Calculated properties

Q: What does G0W0@ωB97X-D3(BJ)//ωB97X-D3(BJ) give for gaseous Zr(NH2)2(NMe2) (name: diamido(dimethylamido)zirconium) (remark: not checked against measurements)?
A: The binding energy of occupied level 1 (counted from the highest, with levels of like energy grouped) is 5.6 eV, the binding energy of occupied level 2 (counted from the highest, with levels of like energy grouped) is 8.4 eV, the binding energy of occupied level 3 (counted from the highest, with levels of like energy grouped) is 9.3 eV, the binding energy of occupied level 4 (counted from the highest, with levels of like energy grouped) is 9.5 eV, the binding energy of occupied level 5 (counted from the highest, with levels of like energy grouped) is 11.0 eV and the binding energy of occupied level 6 (counted from the highest, with levels of like energy grouped) is 12.1 eV.

Q: What does G0W0@ωB97X-D3(BJ)//ωB97X-D3(BJ) give for gaseous Au(CNMe) (name: (methyl isocyanide)gold) (remark: not checked against measurements)?
A: The binding energy of occupied level 1 (counted from the highest, with levels of like energy grouped) is 6.2 eV, the binding energy of occupied level 2 (counted from the highest, with levels of like energy grouped) is 9.1 eV, the binding energy of occupied level 3 (counted from the highest, with levels of like energy grouped) is 9.5 eV, the binding energy of occupied level 4 (counted from the highest, with levels of like energy grouped) is 10.0 eV, the binding energy of occupied level 5 (counted from the highest, with levels of like energy grouped) is 10.3 eV and the binding energy of occupied level 6 (counted from the highest, with levels of like energy grouped) is 13.7 eV.